compound	space group	functional	states at the Fermi level [per eV per atom]
Rh5SnAs	P4/mmm, #123	r²SCAN	0.89
Pb2MgReO6	Fm-3m	r²SCAN	0.32
WRh5Ir4	P1, #1	r²SCAN	0.96
SrCa3Rh	Pm, #6	r²SCAN	0.57